| Crystal | Symmetry | System | Method | Result |
|---|---|---|---|---|
| TaMoIrPt | Pmmm | 193Ir Mössbauer spectrum | r²SCAN | quadrupole splitting (QS) at the Ir site -1.32 mm/s; electric field gradient V_zz at Ir -8.54 ×10²¹ V/m²; quadrupole asymmetry parameter for iridium 0.19 |
| Pt₂AuGa₄ | C2/m | 197Au Mössbauer spectrum | r²SCAN | quadrupole splitting (QS) at the Au site -3.79 mm/s; electric field gradient V_zz at Au -35.7 ×10²¹ V/m²; quadrupole asymmetry parameter for gold 0.03 |
| HfZrMoAu | P4mm | 197Au Mössbauer spectrum | r²SCAN | quadrupole splitting (QS) at the Au site -2.48 mm/s; electric field gradient V_zz at Au -23.4 ×10²¹ V/m²; quadrupole asymmetry parameter for gold 0.00 |
| AuSb2O6 | P42/mnm | 197Au Mössbauer spectrum | r²SCAN | quadrupole splitting (QS) at the Au site 3.26 mm/s; electric field gradient V_zz at Au 30.6 ×10²¹ V/m²; quadrupole asymmetry parameter for gold 0.18 |
| Ag₁₄AuIn | Amm2 | 197Au Mössbauer spectrum | r²SCAN | quadrupole splitting (QS) at the Au site -0.50 mm/s; electric field gradient V_zz at Au -4.67 ×10²¹ V/m²; quadrupole asymmetry parameter for gold 0.10 |
| La₃Ir₂Ge₄ | C2/m | 193Ir Mössbauer spectrum | r²SCAN | quadrupole splitting (QS) at the Ir site 1.90 mm/s; electric field gradient V_zz at Ir 11.8 ×10²¹ V/m²; quadrupole asymmetry parameter for iridium 0.49 |
| Sr2IrSnN | P4/mmm | 193Ir Mössbauer spectrum | r²SCAN | quadrupole splitting (QS) at the Ir site -8.56 mm/s; electric field gradient V_zz at Ir -55.5 ×10²¹ V/m²; quadrupole asymmetry parameter for iridium 0.00 |
| IrIBr₆ | C2/m | 193Ir Mössbauer spectrum | r2SCAN+rVV10 | quadrupole splitting (QS) at the Ir site 1.84 mm/s; electric field gradient V_zz at Ir 10.4 ×10²¹ V/m²; quadrupole asymmetry parameter for iridium 0.97 |
| Fe₃AuAl₄ | P4/mmm | 197Au Mössbauer spectrum | r²SCAN | quadrupole splitting (QS) at the Au site 0.99 mm/s; electric field gradient V_zz at Au 9.35 ×10²¹ V/m²; quadrupole asymmetry parameter for gold 0.00 |
| AuSbI4 | C2/c | 197Au Mössbauer spectrum | r2SCAN+rVV10 | quadrupole splitting (QS) at the Au site -4.04 mm/s; electric field gradient V_zz at Au -38.1 ×10²¹ V/m²; quadrupole asymmetry parameter for gold 0.05 |
| Y7AuSe5 | Cmcm | 197Au Mössbauer spectrum | r2SCAN+rVV10 | quadrupole splitting (QS) at the Au site -1.99 mm/s; electric field gradient V_zz at Au -17.4 ×10²¹ V/m²; quadrupole asymmetry parameter for gold 0.69 |
| Ba₂PdIrO₆ | C2/m | 193Ir Mössbauer spectrum | r²SCAN | quadrupole splitting (QS) at the Ir site 5.26 mm/s; electric field gradient V_zz at Ir 33.3 ×10²¹ V/m²; quadrupole asymmetry parameter for iridium 0.40 |
| La₂AuAl₆Ge₄ | R3̄m | 197Au Mössbauer spectrum | r²SCAN | quadrupole splitting (QS) at the Au site 0.63 mm/s; electric field gradient V_zz at Au 5.98 ×10²¹ V/m²; quadrupole asymmetry parameter for gold 0.00 |
| Y₃IrS₂ | I4/mmm | 193Ir Mössbauer spectrum | r²SCAN | quadrupole splitting (QS) at the Ir site 3.62 mm/s; electric field gradient V_zz at Ir 23.5 ×10²¹ V/m²; quadrupole asymmetry parameter for iridium 0.00 |
| Ba₂Rh₃IrO₁₂ | R3m | 193Ir Mössbauer spectrum | r²SCAN | quadrupole splitting (QS) at the Ir site -5.16 mm/s; electric field gradient V_zz at Ir -33.4 ×10²¹ V/m²; quadrupole asymmetry parameter for iridium 0.01 |
| Tl₂AuSbBr₆ | P1 | 197Au Mössbauer spectrum | r2SCAN+rVV10 | quadrupole splitting (QS) at the Au site -3.64 mm/s; electric field gradient V_zz at Au -34.1 ×10²¹ V/m²; quadrupole asymmetry parameter for gold 0.21 |
| Ba₄RhAu | C2/c | 197Au Mössbauer spectrum | r2SCAN+rVV10 | quadrupole splitting (QS) at the Au site 0.82 mm/s; electric field gradient V_zz at Au 7.54 ×10²¹ V/m²; quadrupole asymmetry parameter for gold 0.38 |
| Ba₆PtAu₂O | P2₁/c | 197Au Mössbauer spectrum | r²SCAN | quadrupole splitting (QS) at the Au site 1.02 mm/s; electric field gradient V_zz at Au 9.40 ×10²¹ V/m²; quadrupole asymmetry parameter for gold 0.35 |
| Mg₆Ir₂Au | P3̄m1 | 193Ir Mössbauer spectrum | r²SCAN | quadrupole splitting (QS) at the Ir site -0.39 mm/s; electric field gradient V_zz at Ir -2.54 ×10²¹ V/m²; quadrupole asymmetry parameter for iridium 0.00 |
| Mg₃AuZn₂ | P4/mmm | 197Au Mössbauer spectrum | r²SCAN | quadrupole splitting (QS) at the Au site -0.49 mm/s; electric field gradient V_zz at Au -4.65 ×10²¹ V/m²; quadrupole asymmetry parameter for gold 0.00 |
| ScIr₂Al | P4/mmm | 193Ir Mössbauer spectrum | r²SCAN | quadrupole splitting (QS) at the Ir site -0.90 mm/s; electric field gradient V_zz at Ir -5.84 ×10²¹ V/m²; quadrupole asymmetry parameter for iridium 0.00 |
| TaFe₂Ir | P4/mmm | 193Ir Mössbauer spectrum | r²SCAN | quadrupole splitting (QS) at the Ir site 0.84 mm/s; electric field gradient V_zz at Ir 5.44 ×10²¹ V/m²; quadrupole asymmetry parameter for iridium 0.00 |
| Ti₃NiIr₂In₂Ga | Amm2 | 193Ir Mössbauer spectrum | r²SCAN | quadrupole splitting (QS) at the Ir site 3.50 mm/s; electric field gradient V_zz at Ir 22.2 ×10²¹ V/m²; quadrupole asymmetry parameter for iridium 0.38 |
| Sr₆MgAu | Amm2 | 197Au Mössbauer spectrum | r²SCAN | quadrupole splitting (QS) at the Au site 1.25 mm/s; electric field gradient V_zz at Au 11.8 ×10²¹ V/m²; quadrupole asymmetry parameter for gold 0.00 |
| CoIrZnGa | F4̄3m | 193Ir Mössbauer spectrum | r²SCAN | quadrupole splitting (QS) at the Ir site 0.05 mm/s; electric field gradient V_zz at Ir 0.34 ×10²¹ V/m²; quadrupole asymmetry parameter for iridium 0.00 |
| NiRu₂Ir₂ | C2/c | 193Ir Mössbauer spectrum | r²SCAN | quadrupole splitting (QS) at the Ir site -0.36 mm/s; electric field gradient V_zz at Ir -2.19 ×10²¹ V/m²; quadrupole asymmetry parameter for iridium 0.70 |
| AuTiS₂ | R3̄m | 197Au Mössbauer spectrum | r²SCAN | quadrupole splitting (QS) at the Au site -3.92 mm/s; electric field gradient V_zz at Au -37.0 ×10²¹ V/m²; quadrupole asymmetry parameter for gold 0.00 |
| CaIrInSn | Cmc2₁ | 193Ir Mössbauer spectrum | r²SCAN | quadrupole splitting (QS) at the Ir site -1.24 mm/s; electric field gradient V_zz at Ir -7.29 ×10²¹ V/m²; quadrupole asymmetry parameter for iridium 0.79 |
| IrAuB | Fddd | 193Ir Mössbauer spectrum | r²SCAN | quadrupole splitting (QS) at the Ir site 0.83 mm/s; electric field gradient V_zz at Ir 5.32 ×10²¹ V/m²; quadrupole asymmetry parameter for iridium 0.33 |
| RuIrO₄ | I4₁md | 193Ir Mössbauer spectrum | r²SCAN | quadrupole splitting (QS) at the Ir site -3.20 mm/s; electric field gradient V_zz at Ir -19.3 ×10²¹ V/m²; quadrupole asymmetry parameter for iridium 0.67 |
| Rb5AuSb2 | R-3m | 197Au Mössbauer spectrum | r2SCAN+rVV10 | quadrupole splitting (QS) at the Au site -5.40 mm/s; electric field gradient V_zz at Au -50.9 ×10²¹ V/m²; quadrupole asymmetry parameter for gold 0.00 |
| BaIrO₄ | P1̄ | 193Ir Mössbauer spectrum | r²SCAN | quadrupole splitting (QS) at the Ir site -4.61 mm/s; electric field gradient V_zz at Ir -26.8 ×10²¹ V/m²; quadrupole asymmetry parameter for iridium 0.86 |